Relaxed structures from a DFT study of these cases:
- H2O adsorbed on a full inhibitor layer of octylphosphonic acid (bound by OctPO3H2 → PC8H18O3* + ½ H2; 5.4 per nm²) on bare W(110)
- the reaction C8H18O3P* + H2O → OctPO3H2 + OH* at a full inhibitor layer of octylphosphonic acid (bound by OctPO3H2 → PC8H18O3* + ½ H2; 5.4 per nm²) on bare W(110)

They can include metastable forms and reference structures, such as a clean host or a free molecule. Learned potentials proposed many of the starting structures, and made any amorphous part.

A slab (C64H146O25P8W84), relaxed in r2SCAN+rVV10 with the first 42 atoms held:
327
Lattice="12.9382 0 0 -5.9863 11.47 0 0 0 37.5" pbc="T T F"
W 3.862 0.273 6
W 11.586 0.819 6
W 6.373 1.365 6
W 1.159 1.912 6
W 8.883 2.458 6
W 3.669 3.004 6
W -1.545 3.55 6
W 6.179 4.096 6
W 0.965 4.643 6
W 8.69 5.189 6
W 3.476 5.735 6
W -1.738 6.281 6
W 5.986 6.827 6
W 0.772 7.374 6
W 8.497 7.92 6
W 3.283 8.466 6
W -1.931 9.012 6
W 5.793 9.558 6
W 0.579 10.104 6
W -4.635 10.651 6
W 3.09 11.197 6
W 0 0 8.235
W 7.724 0.546 8.235
W 2.51 1.092 8.235
W 10.235 1.639 8.235
W 5.021 2.185 8.235
W -0.193 2.731 8.235
W 7.531 3.277 8.235
W 2.317 3.823 8.235
W 10.042 4.37 8.235
W 4.828 4.916 8.235
W -0.386 5.462 8.235
W 7.338 6.008 8.235
W 2.124 6.554 8.235
W -3.09 7.101 8.235
W 4.635 7.647 8.235
W -0.579 8.193 8.235
W 7.145 8.739 8.235
W 1.931 9.285 8.235
W -3.283 9.832 8.235
W 4.441 10.378 8.235
W -0.772 10.924 8.235
W 3.66 3 10.448
W 6.174 4.087 10.443
W 3.855 0.273 10.476
W 11.596 0.819 10.481
W 6.366 1.36 10.468
W 1.156 1.908 10.492
W 8.885 2.452 10.46
W -1.543 3.549 10.456
W 0.962 4.646 10.458
W 8.688 5.185 10.458
W 3.471 5.752 10.469
W -1.738 6.287 10.466
W 5.986 6.83 10.468
W 0.783 7.378 10.475
W 8.495 7.918 10.462
W 3.293 8.474 10.467
W -1.936 9.014 10.479
W 5.791 9.565 10.479
W 0.574 10.1 10.46
W -4.627 10.657 10.488
W 3.095 11.193 10.464
W 7.706 0.539 12.625
W 10.222 1.66 12.619
W 7.548 3.273 12.648
W 2.329 3.887 12.625
W 10.051 4.358 12.633
W 4.828 4.877 12.585
W -0.39 5.475 12.607
W 7.317 5.969 12.648
W 7.178 8.713 12.619
W 1.934 9.29 12.625
W 2.487 1.126 12.698
W 5.043 2.164 12.673
W -0.186 2.738 12.7
W 2.125 6.601 12.693
W -3.096 7.065 12.651
W 4.667 7.639 12.692
W -0.578 8.202 12.668
W -3.276 9.857 12.696
W 4.44 10.388 12.709
W -0.793 10.882 12.675
W 6.947 11.465 12.729
O 5.31 2.02 14.741
O 7.706 3.252 14.746
O 0.066 2.851 14.816
O 2.356 4.009 14.772
O -2.992 6.9 14.798
O 4.861 7.394 14.814
O 7.459 8.429 14.812
O 1.983 9.441 14.82
O -0.686 10.972 14.847
O 6.858 11.39 14.847
O 7.531 0.532 14.898
O 2.278 1.505 14.885
O 9.848 1.792 14.942
O 10.073 4.234 14.91
O 4.786 4.822 14.874
O -0.688 5.53 14.9
O 7.007 5.955 14.912
H 7.564 7.447 14.937
O -0.73 7.996 14.851
H -4.581 8.887 14.932
O 4.423 10.677 14.858
H 9.227 1.032 15.047
O -3.415 9.739 14.991
H 3.808 4.635 15.059
H -1.181 4.686 15.059
H 1.842 10.408 15.068
O 2.154 6.984 15.177
P 6.036 0.795 15.282
P 1.529 2.815 15.279
P 9.092 3.175 15.339
P 5.551 6.146 15.334
P -1.576 6.817 15.32
P 5.683 10.914 15.686
H 6.564 8.992 15.777
H 2.361 0.687 15.88
P 2.039 8.274 15.913
H -1.142 10.202 15.979
H -0.013 8.437 16.099
O 6.069 9.592 16.444
P -3.166 10.082 16.446
H 11.588 1.554 16.745
O 2.443 0.063 16.78
O 0.74 8.49 16.766
H 4.226 8.593 16.792
O -1.663 9.85 16.797
C 11.415 0.538 17.105
C 5.902 1.016 17.059
C 1.459 2.995 17.062
C 8.788 3.041 17.106
C 5.399 6.273 17.121
C -1.68 6.735 17.116
C 3.223 8.797 17.143
H 3.123 9.89 17.119
H 6.142 2.072 17.219
H 7.829 3.542 17.245
H 0.975 3.971 17.178
H 4.829 0.926 17.254
H 8.59 1.976 17.264
H 3.553 3.515 17.338
H 4.33 6.13 17.321
H -2.653 6.274 17.308
H 5.6 7.331 17.319
H 10.367 0.473 17.421
H -1.771 7.779 17.413
H -3.937 8.033 17.446
H 0.765 2.249 17.453
H 0.393 6.235 17.564
C -4.02 9.095 17.683
H 7.863 9.364 17.658
H 0.449 0.2 17.898
H 7.751 0.269 17.917
H 3.102 1.929 17.937
C 2.761 2.963 17.859
H 10.791 3.205 17.934
H 7.297 5.563 17.862
H 0.47 10.553 17.864
C 6.667 0.14 18.041
H 5.991 4.383 18.018
C -0.6 6.087 17.991
H 9.793 4.631 18.144
H -0.767 5.008 18.057
C 6.232 5.45 18.098
C 9.773 3.538 18.152
C 12.354 0.172 18.257
C 2.971 8.324 18.574
H 6.181 10.608 18.552
H 3.108 7.24 18.658
H 1.933 8.524 18.853
H -2.306 9.262 18.98
C -3.383 9.446 19.032
H -0.588 2.099 19.248
H 2.503 4.63 19.204
H -3.487 10.526 19.188
C 2.543 3.535 19.257
H -0.478 7.794 19.27
H 4.944 8.862 19.256
C -0.68 6.72 19.381
H 3.747 10.122 19.447
C 6.261 0.52 19.459
C 12.228 1.038 19.498
C 9.346 3.058 19.535
C 5.951 5.96 19.512
H 6.114 7.046 19.515
C 3.901 9.039 19.546
H 5.182 0.344 19.565
H 6.402 1.601 19.594
H 9.419 1.963 19.57
H 1.552 3.224 19.615
H 8.283 3.285 19.674
H 4.884 5.819 19.731
H -1.717 6.647 19.737
H 11.22 0.935 19.92
H 4.584 3.37 19.949
H 1.323 0.847 20.18
H 1.287 6.303 20.162
H -3.802 7.647 20.163
C 3.574 3.104 20.288
C -3.911 8.735 20.268
H 3.565 2.009 20.37
H 7.843 5.482 20.421
H 7.956 8.93 20.407
H -1.725 3.515 20.509
H 0.095 5.073 20.547
C 0.24 6.157 20.454
H 0.855 10.176 20.467
H 2.09 11.427 20.473
C 0.311 0.639 20.554
C 6.774 5.364 20.643
C 1.009 11.259 20.569
C 10.141 3.662 20.682
H 6.592 4.285 20.723
H 9.988 4.75 20.701
H -5.727 11.023 20.703
C 3.7 8.634 20.999
H 3.899 7.561 21.111
H 2.648 8.779 21.278
H -2.045 9.055 21.262
C -3.109 9.237 21.464
H -3.216 10.329 21.515
H 3.372 4.811 21.579
C 3.302 3.718 21.654
H 0.119 7.908 21.696
H 5.638 9.301 21.656
H 0.194 2.415 21.765
C -0.009 6.821 21.804
C 6.533 0.252 21.944
C 0.105 1.327 21.892
H 2.261 3.511 21.934
H 6.619 7.121 21.866
H 4.367 10.491 21.854
H 6.628 1.345 22
H 9.934 1.99 22.015
C 9.764 3.075 22.035
C 6.456 6.04 21.973
C 4.587 9.418 21.956
H 5.462 0.036 22.056
H -1.06 6.671 22.086
H 12.016 1.145 22.233
H 8.687 3.204 22.199
H 5.388 5.917 22.191
H 5.264 3.422 22.496
H 2.101 1.07 22.663
H 1.937 6.516 22.677
C 4.218 3.229 22.766
H -3.324 7.56 22.802
C -3.451 8.651 22.821
H 4.133 2.139 22.864
H 8.339 5.647 22.93
C 0.886 6.328 22.932
C 1.068 0.858 22.971
H -1.329 3.573 23.024
H 0.788 5.239 23.032
H 2.382 11.323 22.99
H -4.509 8.832 23.053
H 1.224 10.006 23.052
C 1.312 11.1 23.1
H -4.989 11.237 23.064
C 10.532 3.685 23.199
H 10.347 4.767 23.234
C 7.272 5.536 23.154
H 7.104 4.461 23.291
C 4.435 9.005 23.414
H 4.693 7.944 23.518
H -1.518 9.088 23.644
H 3.383 9.092 23.712
C -2.571 9.25 23.911
H -2.712 10.338 23.927
H 3.995 4.973 23.997
H 6.343 9.78 24.03
C 3.909 3.885 24.105
H 0.894 2.584 24.232
H 0.628 8.076 24.151
C 0.798 1.496 24.325
C 0.565 6.987 24.268
H 7.112 7.342 24.298
H 5.009 10.887 24.271
H 2.861 3.697 24.361
C 5.297 9.832 24.359
C 6.821 0.12 24.46
H 6.88 1.214 24.483
H 10.354 1.989 24.503
C 10.174 3.071 24.545
C 6.952 6.269 24.451
H -0.478 6.772 24.531
H -0.245 1.308 24.605
H -0.227 11.34 24.579
H 9.099 3.19 24.72
H 5.886 6.152 24.679
H 5.859 3.579 24.999
H 2.769 1.137 25.148
C 4.807 3.406 25.236
H 2.526 6.791 25.172
H -2.67 7.604 25.283
C -2.822 8.689 25.302
C 1.722 0.982 25.419
H 4.687 2.333 25.407
H 8.85 5.877 25.41
C 1.484 6.546 25.398
H 2.689 11.301 25.54
H -0.906 3.527 25.564
H 1.425 5.465 25.552
C 7.784 5.794 25.632
H -3.875 8.839 25.573
H 1.599 9.916 25.609
C 1.637 11.009 25.614
H -4.408 11.378 25.573
C 10.959 3.679 25.699
H -2.149 4.757 25.762
C 5.196 9.386 25.811
H 7.579 4.748 25.869
H 5.536 8.354 25.926
H -0.866 9.14 26.112
H 4.587 3.921 26.174
H 4.163 9.433 26.165
H 1.223 7.031 26.341
H 1.546 1.483 26.372
C -1.917 9.312 26.355
H -2.068 10.393 26.411
H 7.585 6.383 26.529
H 5.803 10.013 26.468
H 1.264 11.35 26.582
H 10.676 3.242 26.658
H -2.104 8.897 27.348

A slab (C64H146O25P8W84), relaxed in r2SCAN+rVV10 with the first 42 atoms held:
327
Lattice="12.9382 0 0 -5.9863 11.47 0 0 0 37.5" pbc="T T F"
W 3.862 0.273 6
W 11.586 0.819 6
W 6.373 1.365 6
W 1.159 1.912 6
W 8.883 2.458 6
W 3.669 3.004 6
W -1.545 3.55 6
W 6.179 4.096 6
W 0.965 4.643 6
W 8.69 5.189 6
W 3.476 5.735 6
W -1.738 6.281 6
W 5.986 6.827 6
W 0.772 7.374 6
W 8.497 7.92 6
W 3.283 8.466 6
W -1.931 9.012 6
W 5.793 9.558 6
W 0.579 10.104 6
W -4.635 10.651 6
W 3.09 11.197 6
W 0 0 8.235
W 7.724 0.546 8.235
W 2.51 1.092 8.235
W 10.235 1.639 8.235
W 5.021 2.185 8.235
W -0.193 2.731 8.235
W 7.531 3.277 8.235
W 2.317 3.823 8.235
W 10.042 4.37 8.235
W 4.828 4.916 8.235
W -0.386 5.462 8.235
W 7.338 6.008 8.235
W 2.124 6.554 8.235
W -3.09 7.101 8.235
W 4.635 7.647 8.235
W -0.579 8.193 8.235
W 7.145 8.739 8.235
W 1.931 9.285 8.235
W -3.283 9.832 8.235
W 4.441 10.378 8.235
W -0.772 10.924 8.235
W 3.665 2.992 10.445
W 3.86 0.257 10.484
W 11.588 0.825 10.474
W 6.369 1.355 10.478
W 1.155 1.903 10.481
W 8.881 2.461 10.467
W -1.546 3.553 10.451
W 6.184 4.095 10.455
W 0.967 4.641 10.457
W 8.689 5.2 10.473
W 3.483 5.746 10.454
W -1.742 6.291 10.48
W 5.985 6.827 10.466
W 0.769 7.374 10.452
W 8.496 7.924 10.474
W 3.281 8.471 10.47
W -1.934 9.009 10.492
W 5.791 9.562 10.474
W 0.576 10.092 10.475
W -4.621 10.665 10.468
W 3.091 11.201 10.46
W 7.69 0.521 12.643
W 10.21 1.677 12.614
W 7.546 3.295 12.649
W 2.35 3.83 12.605
W 10.055 4.373 12.644
W 4.848 4.891 12.583
W -0.387 5.451 12.599
W 7.141 8.741 12.559
W 1.939 9.277 12.611
W 12.923 -0.001 12.688
W 2.486 1.094 12.692
W 5.038 2.165 12.664
W -0.184 2.728 12.693
W 7.332 6.042 12.711
W 2.145 6.573 12.652
W -3.07 7.078 12.714
W 4.657 7.652 12.697
W -0.526 8.199 12.696
W -3.32 9.832 12.733
W 4.405 10.391 12.693
W -0.807 10.864 12.711
O 5.272 2.059 14.705
O 7.694 3.3 14.746
O 2.015 6.34 14.719
O 0.063 2.776 14.786
O 2.377 3.874 14.823
O -2.81 6.966 14.816
O -3.731 9.611 14.814
O 4.381 10.743 14.771
O 6.842 11.376 14.799
O 2.27 1.392 14.883
O 10.07 4.262 14.904
O 4.893 4.858 14.89
O -0.64 5.482 14.914
O 7.062 6.089 14.909
O 4.834 7.415 14.861
O -0.47 7.97 14.94
O -0.755 11.016 14.875
O 7.465 0.58 14.996
O 9.834 1.822 14.955
H -1.253 4.71 15.043
H 1.972 5.389 14.969
H 9.214 1.063 15.062
H 3.978 4.596 15.157
P 5.964 0.84 15.314
P 1.511 2.677 15.286
P 9.08 3.209 15.338
P 5.633 6.204 15.378
P -1.4 6.846 15.362
H 1.924 10.443 15.41
H 2.314 6.867 15.523
O 2.206 9.491 15.531
H 5.479 8.665 15.557
P 5.67 10.817 15.573
H 2.101 0.438 15.909
H -1.405 10.213 15.87
O 5.961 9.361 16.107
P -3.469 9.844 16.271
H -0.001 8.723 16.492
O -1.948 9.736 16.607
O -3.936 11.259 16.72
H 11.648 1.35 16.793
O 2.553 7.393 16.87
P 2.062 8.795 16.926
C 11.407 0.32 17.07
H 4.575 1.033 17.144
C 5.657 1.179 17.06
H 5.816 2.261 17.136
C 1.319 2.823 17.068
C 8.767 3.085 17.099
C -1.586 6.708 17.146
H 8.501 2.031 17.236
H 7.839 3.641 17.242
H 0.838 3.804 17.163
C 5.436 6.34 17.16
H 8.907 7.721 17.203
H 10.336 0.3 17.292
H -2.529 6.168 17.262
H 4.352 6.29 17.306
O 0.539 8.915 17.302
H 0.567 2.087 17.365
H 5.687 7.387 17.364
H 7.629 8.91 17.407
H -1.787 7.731 17.46
C -4.233 8.758 17.474
H 3.365 3.303 17.632
H 0.491 6.349 17.73
H 4.013 9.55 17.928
C 2.507 2.741 18.02
H 10.768 3.086 17.957
H 5.941 4.4 18.001
H -5.643 11.387 18.039
H 7.44 0.646 18.129
H 2.823 1.698 18.109
H -0.612 5.027 18.099
H 7.237 5.597 18.101
C -0.52 6.117 18.073
H 0.232 10.851 18.094
C 6.364 0.456 18.187
C 9.775 3.502 18.158
H 9.885 4.589 18.154
C 6.152 5.462 18.178
C 2.965 9.6 18.24
H 2.69 10.649 18.349
C 6.232 11.322 18.275
H 6.03 10.262 18.465
C -3.689 9.144 18.856
H -2.599 9.059 18.857
H -3.896 10.206 19.026
H 1.999 4.371 19.328
H -0.871 1.708 19.366
C 2.1 3.281 19.391
H -0.61 7.78 19.411
H 3.028 7.79 19.405
C 11.93 0.634 19.546
C 9.275 3.055 19.527
C -0.752 6.694 19.471
H 4.782 0.705 19.607
C 5.859 0.902 19.55
H 9.298 1.959 19.575
H 1.095 2.904 19.631
H 8.218 3.331 19.621
C 5.675 5.859 19.578
C 2.773 8.844 19.558
H 5.977 1.989 19.654
H 4.601 5.639 19.66
H -1.809 6.546 19.735
H 5.762 6.95 19.672
H 10.88 0.504 19.831
H 1.716 8.869 19.845
H 8.919 7.29 19.922
C -4.222 8.362 20.048
H 7.626 8.466 20.124
H 4.051 3.252 20.321
H 1.165 6.324 20.393
H 4.682 9.318 20.435
H 0.931 0.431 20.452
C 3.03 2.913 20.537
H 3.087 1.819 20.619
H 11.113 3.427 20.594
H 7.49 5.406 20.647
C 0.103 6.146 20.604
H 0.459 10.585 20.589
C 6.559 0.201 20.705
C 12.825 0.189 20.693
H 7.637 0.405 20.654
C 10.04 3.632 20.706
H 6.286 4.127 20.722
H 9.941 4.726 20.706
H -0.018 5.058 20.676
C 6.412 5.218 20.746
C 3.617 9.413 20.688
H 3.422 10.488 20.79
H 6.795 10.565 20.778
H -2.461 8.789 21.187
C -3.547 8.883 21.313
H -3.745 9.959 21.396
H 2.58 4.589 21.805
C 2.568 3.493 21.866
C -0.274 6.787 21.935
H 3.529 7.653 21.919
H -0.132 7.876 21.862
C 12.453 0.802 22.032
H -0.427 1.896 21.966
H 9.68 1.987 22.039
C 9.549 3.077 22.035
H 1.517 3.219 22.032
C 3.336 8.729 22.015
H 4.954 0.429 22.114
C 6.035 0.619 22.07
H 8.469 3.25 22.121
C 5.932 5.759 22.089
H -1.35 6.639 22.105
H 6.028 6.854 22.081
H 6.156 1.704 22.187
H 4.859 5.551 22.201
H 2.268 8.827 22.246
H 11.405 0.566 22.255
H 9.205 7.133 22.554
C -3.944 8.209 22.615
H 7.91 8.298 22.771
H 4.448 3.29 22.899
H 1.438 0.555 22.966
H 1.564 6.438 23.008
H 5.221 9.137 22.976
C 3.392 3.044 23.065
H -1.6 3.526 23.147
C 0.49 6.263 23.143
H 0.596 10.294 23.123
H 7.8 0.088 23.182
C 0.387 0.312 23.176
H 3.352 1.951 23.151
C 10.254 3.671 23.246
H 0.364 5.175 23.212
H 7.757 5.38 23.166
C 4.15 9.288 23.172
H 4.004 10.375 23.23
H 7.286 10.686 23.226
C 0.731 11.379 23.23
H 6.552 4.119 23.348
H 10.099 4.759 23.264
C 6.681 5.209 23.295
H -2.122 8.738 23.62
C -3.202 8.807 23.804
H -3.428 9.878 23.871
H 2.983 4.764 24.282
C 2.928 3.672 24.372
C 0.031 6.905 24.446
H 3.885 7.568 24.427
H 0.159 7.993 24.37
C -0.008 0.893 24.525
H 0.051 1.987 24.473
H 9.928 1.986 24.535
H 1.867 3.442 24.525
H 6.35 6.925 24.535
C 3.779 8.657 24.504
H 5.113 0.164 24.636
C 6.194 0.348 24.592
C 9.781 3.073 24.564
C 6.228 5.838 24.607
H -1.046 6.737 24.561
H 11.879 0.655 24.723
H 6.32 1.433 24.69
H 8.701 3.23 24.66
H 5.153 5.663 24.735
H 2.716 8.845 24.706
H -3.322 7.066 25.052
C -3.526 8.141 25.133
H 8.337 8.226 25.332
H 4.794 3.434 25.446
H 1.913 0.597 25.48
H 5.674 9.008 25.454
C 3.732 3.213 25.579
H 1.836 6.57 25.606
C 0.857 0.38 25.666
H 3.642 2.135 25.726
H -1.365 3.454 25.722
H 8.051 5.507 25.731
C 0.761 6.387 25.677
C 4.61 9.161 25.675
H 0.743 10.031 25.698
H 1.976 11.292 25.732
C 10.5 3.659 25.77
H 10.379 4.745 25.81
H 0.615 5.31 25.793
C 6.98 5.318 25.823
H 4.476 10.244 25.775
H -5.228 10.766 25.769
C 0.897 11.112 25.751
H 6.847 4.24 25.941
H -1.661 8.625 26.124
C -2.736 8.728 26.295
H -2.948 9.793 26.412
H 3.401 3.706 26.496
H 0.586 0.833 26.621
H 0.401 6.871 26.589
H 10.123 3.248 26.708
H 6.635 5.797 26.742
H 0.518 11.454 26.716
H 4.394 7.389 26.902
C 4.249 8.47 26.983
H -2.974 8.233 27.238
H 3.199 8.642 27.235
H 4.857 8.829 27.815

A slab (C64H144O24P8W84), relaxed in r2SCAN+rVV10 with the first 42 atoms held:
324
Lattice="12.9382 0 0 -5.9863 11.47 0 0 0 37.5" pbc="T T F"
W 3.862 0.273 6
W 11.586 0.819 6
W 6.373 1.365 6
W 1.159 1.912 6
W 8.883 2.458 6
W 3.669 3.004 6
W -1.545 3.55 6
W 6.179 4.096 6
W 0.965 4.643 6
W 8.69 5.189 6
W 3.476 5.735 6
W -1.738 6.281 6
W 5.986 6.827 6
W 0.772 7.374 6
W 8.497 7.92 6
W 3.283 8.466 6
W -1.931 9.012 6
W 5.793 9.558 6
W 0.579 10.104 6
W -4.635 10.651 6
W 3.09 11.197 6
W 0 0 8.235
W 7.724 0.546 8.235
W 2.51 1.092 8.235
W 10.235 1.639 8.235
W 5.021 2.185 8.235
W -0.193 2.731 8.235
W 7.531 3.277 8.235
W 2.317 3.823 8.235
W 10.042 4.37 8.235
W 4.828 4.916 8.235
W -0.386 5.462 8.235
W 7.338 6.008 8.235
W 2.124 6.554 8.235
W -3.09 7.101 8.235
W 4.635 7.647 8.235
W -0.579 8.193 8.235
W 7.145 8.739 8.235
W 1.931 9.285 8.235
W -3.283 9.832 8.235
W 4.441 10.378 8.235
W -0.772 10.924 8.235
W 3.855 0.265 10.482
W 11.594 0.825 10.47
W 6.366 1.359 10.475
W 1.16 1.911 10.488
W 8.882 2.457 10.463
W 3.665 2.999 10.455
W -1.544 3.552 10.453
W 6.18 4.091 10.456
W 0.967 4.644 10.459
W 8.687 5.19 10.467
W 3.473 5.748 10.473
W -1.743 6.288 10.47
W 5.983 6.82 10.462
W 0.783 7.374 10.473
W 8.491 7.922 10.467
W 3.29 8.469 10.466
W -1.938 9.009 10.479
W 5.796 9.562 10.473
W 0.569 10.095 10.461
W -4.619 10.669 10.468
W 3.092 11.191 10.46
W 7.702 0.531 12.622
W 10.223 1.66 12.609
W 2.346 3.878 12.641
W 10.058 4.357 12.639
W 4.84 4.885 12.597
W -0.381 5.466 12.602
W 7.148 8.741 12.556
W 1.931 9.282 12.625
W 12.923 0.008 12.693
W 2.487 1.114 12.701
W 5.047 2.161 12.684
W -0.178 2.742 12.694
W 7.555 3.279 12.658
W 7.328 6.017 12.698
W 2.135 6.592 12.695
W -3.103 7.063 12.682
W 4.672 7.641 12.677
W -0.575 8.192 12.667
W -3.319 9.833 12.728
W 4.433 10.383 12.686
W -0.809 10.865 12.679
O 12.804 0.019 14.798
O 5.318 2.003 14.755
O 0.073 2.836 14.791
O 7.734 3.227 14.761
O 2.374 3.951 14.801
O -2.949 6.85 14.795
O -0.702 7.962 14.839
O 2.005 9.433 14.833
O -3.619 9.598 14.824
O 4.41 10.612 14.819
O -0.707 10.951 14.843
O 7.52 0.502 14.909
O 2.269 1.44 14.873
O 9.896 1.75 14.915
O 10.106 4.195 14.913
O 4.829 4.865 14.883
O -0.632 5.5 14.879
O 7.077 5.999 14.884
O 4.925 7.429 14.87
H 9.304 0.973 15.036
H -1.084 4.639 15.058
H 3.865 4.687 15.103
H 1.834 10.403 15.073
O 2.177 6.971 15.173
P 6.024 0.763 15.29
P 1.535 2.749 15.271
P 9.129 3.128 15.331
P 5.652 6.16 15.345
P -1.534 6.774 15.312
H 5.738 8.613 15.441
P 5.734 10.767 15.563
H 2.127 0.463 15.88
P 2.041 8.258 15.911
H -1.335 10.184 15.895
O 6.231 9.324 15.964
H -0.014 8.445 16.069
P -3.397 9.859 16.282
O 0.734 8.482 16.749
O -1.878 9.763 16.659
O -3.895 11.272 16.691
H 11.59 1.215 16.907
H 4.225 8.523 16.874
C 11.43 0.156 17.129
C 5.879 0.949 17.073
C 1.403 2.841 17.058
C 8.865 2.935 17.096
C 5.509 6.239 17.136
C -1.62 6.67 17.104
H 8.676 1.863 17.224
H 0.964 3.829 17.229
H -3.985 7.729 17.172
C 3.208 8.716 17.194
H 4.804 0.856 17.259
H 6.125 1.999 17.267
H 7.912 3.428 17.288
H -2.585 6.195 17.299
H 4.43 6.17 17.321
H 3.099 9.805 17.254
H 10.368 0.042 17.374
H 0.653 2.104 17.364
H 5.797 7.265 17.392
H -1.722 7.708 17.419
H 3.489 3.262 17.495
H 0.463 6.191 17.534
C -4.153 8.761 17.484
H 7.713 8.932 17.452
H 6.001 4.245 17.831
H 0.444 10.458 17.797
H 7.721 0.175 17.912
H 2.967 1.628 17.884
C 2.658 2.675 17.907
H 10.898 3.065 17.86
H 7.332 5.405 17.922
C 6.637 0.035 18.026
H -0.678 4.926 17.968
C -0.529 6.009 17.95
H -5.574 11.286 18.021
C 9.888 3.399 18.12
H 9.917 4.492 18.137
C 6.252 5.286 18.065
C 6.315 11.166 18.295
H 6.159 10.095 18.46
H 3.011 7.03 18.555
C 2.91 8.122 18.572
H 1.871 8.327 18.841
H -2.478 9 18.827
C -3.567 9.086 18.86
H -3.764 10.141 19.081
C 2.368 3.096 19.343
H -0.449 7.657 19.312
H 12.1 1.517 19.434
H 2.28 4.188 19.388
C -0.631 6.575 19.365
H 4.877 8.523 19.359
C 6.226 0.334 19.461
H 9.606 1.793 19.516
C 9.493 2.883 19.498
C 5.872 5.619 19.508
H 5.15 0.139 19.554
C 12.043 0.434 19.6
H 1.379 2.71 19.629
H 4.801 5.419 19.646
H 5.992 6.701 19.645
C 3.831 8.713 19.629
H 3.714 9.805 19.62
H 6.355 1.407 19.66
H 8.425 3.071 19.65
H -1.671 6.468 19.705
H 9.066 7.187 19.855
H 11.024 0.23 19.953
C -4.058 8.255 20.037
H 4.386 2.963 20.104
H 1.331 6.159 20.165
H 7.795 8.362 20.168
H 0.878 9.939 20.333
H 1.112 0.312 20.357
H 3.418 1.526 20.372
C 3.378 2.623 20.376
H 0.162 4.881 20.446
C 0.281 5.97 20.422
H -1.59 3.379 20.482
H 7.73 5.1 20.464
C 0.979 11.015 20.53
H 2.054 11.24 20.481
H 6.506 3.842 20.578
C 6.657 4.929 20.615
C 0.101 0.028 20.677
C 10.27 3.497 20.651
H 10.088 4.581 20.681
H 7.058 10.404 20.762
C 3.573 8.197 21.036
H 3.737 7.112 21.067
H -2.24 8.607 21.106
H 2.518 8.354 21.295
C -3.317 8.717 21.287
H -3.486 9.795 21.411
C 3.022 3.119 21.77
H 3.021 4.217 21.769
C -0.021 6.544 21.8
H 0.067 7.639 21.761
H 5.512 8.74 21.794
C 0.457 11.333 21.925
C -0.182 0.627 22.045
H -0.167 1.723 21.978
H 10.116 1.806 21.962
H 1.989 2.824 21.999
C 9.894 2.88 21.99
C 6.254 5.464 21.986
H -1.074 6.339 22.043
H 6.36 6.557 21.975
H 4.279 9.961 22.031
H -0.603 11.05 21.983
H 6.472 0.951 22.076
H 8.809 2.958 22.129
C 4.457 8.878 22.071
H 5.185 5.268 22.15
H 11.741 0.354 22.358
H -3.481 6.937 22.492
H 4.977 2.885 22.638
C -3.66 8.017 22.591
H 1.906 6.273 22.727
H 1.822 0.429 22.81
H 8.207 8.13 22.811
H 3.912 1.523 22.915
C 3.939 2.62 22.875
H 0.812 4.919 22.947
C 0.857 6.015 22.925
H 1.193 9.568 22.917
H -1.247 3.47 23.021
H 8.122 5.073 22.977
H 2.279 10.944 23.002
C 0.799 0.163 23.11
C 1.22 10.657 23.054
C 10.605 3.509 23.179
H 6.917 3.825 23.231
H 10.352 4.578 23.238
C 7.052 4.913 23.159
H -5.211 10.537 23.163
H 4.432 7.306 23.54
C 4.244 8.386 23.495
H -1.768 8.469 23.496
C -2.832 8.57 23.745
H 3.193 8.525 23.777
H -3.018 9.648 23.836
C 3.57 3.191 24.237
H 3.596 4.286 24.181
H 0.433 7.663 24.231
H 6.185 8.983 24.2
C 0.446 6.567 24.284
H 0.573 1.83 24.442
H 10.507 1.771 24.431
H 6.801 6.65 24.385
C 0.672 11.008 24.432
H 6.646 0.629 24.541
C 0.513 0.737 24.49
C 10.262 2.837 24.501
H 2.53 2.93 24.465
C 6.667 5.566 24.481
H -0.588 6.265 24.49
C 5.136 9.1 24.502
H 4.929 10.177 24.454
H -0.374 10.685 24.497
H 9.179 2.89 24.658
H 5.597 5.409 24.661
H 12.419 0.504 24.77
H -2.911 6.823 24.982
H 5.521 2.957 25.143
C -3.096 7.899 25.083
H 2.501 0.397 25.282
H 2.379 6.45 25.259
H -4.158 7.999 25.341
C 4.479 2.709 25.357
C 1.35 6.121 25.424
H 4.423 1.624 25.472
H 1.363 5.031 25.51
H 8.535 5.235 25.525
H 1.487 9.301 25.499
H 2.515 10.732 25.536
C 1.46 0.204 25.554
H -0.866 3.375 25.565
C 1.476 10.392 25.568
C 10.989 3.456 25.686
C 7.467 5.061 25.672
H -4.641 10.592 25.663
H 7.327 3.989 25.822
H -2.186 4.52 25.78
C 4.955 8.606 25.931
H 5.18 7.539 26.006
H -1.171 8.347 25.972
C -2.233 8.464 26.204
H 4.218 3.162 26.316
H 3.926 8.749 26.267
H -2.423 9.531 26.341
H 1.018 6.526 26.382
H 1.28 0.66 26.529
H 1.067 10.657 26.545
H 10.72 2.972 26.627
H 7.172 5.566 26.594
H 5.611 9.135 26.625
H -2.425 7.965 27.156
